How well do first-principles methods describe BaCdBi2 (I4/mmm)?

Density
- calculated, r²SCAN+rVV10: 8.29 g/cm³
- calculated, r2SCAN: 8.07 g/cm³
- lab: 8.27 g/cm³ (SrZnBi2 type, single crystal, X-ray density, X-ray diffraction)